Computed values

Q: What does PET-MAD-S 1.6 (machine-learned potential) give for HfTa4C5 in C2/m (-0.8% uniaxial strain along [010])?
A: The strain energy is 0.748 meV/atom and the uniaxial tensile stress (negative in compression) is -2.495 GPa.

Q: What does PET-OMat-S (machine-learned potential) give for NbTaN2 in C2/m (+1.5% shear strain between [001] and [010])?
A: The strain energy is 1.056 meV/atom and the shear component of the stress tensor is 2.042 GPa.

Q: What does PBEsol give for AgCu4NiSn2 in Amm2 (+0.5% biaxial strain in the (100) plane) (remark: doubtful)?
A: The strain energy is 0.340 meV/atom.

Task: estimate the LDA result for In4AlP2Sb3 in Imm2 (-0.5% biaxial strain in the (001) plane).
Answer: strain energy 0.360 meV/atom and mean in-plane stress σ∥ (positive = tensile) -0.395 GPa

Task: estimate the PET-OMat-S (machine-learned potential) result for beta-Si3N4 (+2% uniaxial strain along [1-100]).
Answer: strain energy 4.142 meV/atom and uniaxial tensile stress (negative in compression) 6.379 GPa

Q: What does MACE-MPA-0 (machine-learned potential) give for IrPt3Si4 in Pm (-0.75% biaxial strain in the (001) plane)?
A: The strain energy is 1.597 meV/atom and the mean in-plane stress σ∥ (positive = tensile) is -2.289 GPa.

Q: What does rigid-ion Morse (force field) give for cubic TiBaO3 (+1% biaxial strain in the (111) plane)?
A: The strain energy is 2.946 meV/atom and the mean in-plane stress σ∥ (positive = tensile) is 3.615 GPa.

Q: What does PBE give for GeSi3C3Sn in P3m1 (+2.4% biaxial strain in the (11-20) plane, other dimensions held) (remark: doubtful)?
A: The strain energy is 16.37 meV/atom.

Q: What does r²SCAN give for a two-dimensional (2D) nanosheet of MoWSe4 (+2% biaxial strain in its plane)?
A: The strain energy is 11.09 meV/atom and the average in-plane stress (tensile positive) is 2.779 N/m.

Q: What does EAM (force field) give for FeNi in R-3m (+1% uniaxial strain along [0001])?
A: The strain energy is 0.907 meV/atom and the uniaxial tensile stress (negative in compression) is 2.553 GPa.

Q: What does GFN1-xTB (tight binding) give for hexagonal graphite (C) (+1% biaxial strain in the (0001) plane, other dimensions held)?
A: The strain energy is 7.784 meV/atom and the mean in-plane stress σ∥ (positive = tensile) is 14.22 GPa.

Q: What does r²SCAN give for Ga7Te10 in R32 (+2.4% uniaxial strain along [1-100], other dimensions held)?
A: The strain energy is 1.832 meV/atom and the uniaxial tensile stress (negative in compression) is 0.823 GPa.

Q: What does PET-OMat-S (machine-learned potential) give for BaTeSe in Fmmm (+0.5% biaxial strain in the (010) plane)?
A: The strain energy is 0.427 meV/atom and the mean in-plane stress σ∥ (positive = tensile) is 0.374 GPa.

Task: estimate the MACE-MPA-0 (machine-learned potential) result for TiSc2SiO7 in Cm (+0.5% uniaxial strain along [100]).
Answer: strain energy 0.197 meV/atom and uniaxial tensile stress (negative in compression) 0.998 GPa

Task: estimate the rev-vdW-DF2 result for BN in P-6m2 (-1.6% biaxial strain in the (0001) plane).
Answer: strain energy 16.31 meV/atom and mean in-plane stress σ∥ (positive = tensile) -18.87 GPa

Task: estimate the CHGNet 0.3.0 (machine-learned potential) result for WTi3CN3 in P3m1 (+1.5% uniaxial strain along [11-20]).
Answer: strain energy 1.594 meV/atom and uniaxial tensile stress (negative in compression) 3.323 GPa